Calculated properties

Task: estimate the transition-state theory on RPBE//r2SCAN+rVV10 result for the reaction Al-O-H* + TiCl4 → Al-O-TiCl3* + HCl (next cycle's ligand exchange; following O-H* + AlMe3 → O-AlMe2* + CH4 and then O-AlMe2* + H2O → O-AlMe(OH)* + CH4 and then O-AlMe(OH)* + H2O → O-Al(OH)2* + CH4; the grafted Al is bonded to one O and one OH of the surface) on hydroxylated α-cristobalite SiO$_{2}$(101) (single silanols, 4.9 OH/nm²) (1.63 nm² cell) (remark: r2SCAN+rVV10 missed its lab check on barriers; the starting surface has a lower form).
Answer: log10 of the rate of crossing the barrier in s⁻¹ (from the gas at 1 Torr, per free site, 300 °C) -1.9 and log10 of the rate of crossing the barrier in s⁻¹ (from the gas at 1 Torr, per free site, 400 °C) -1.5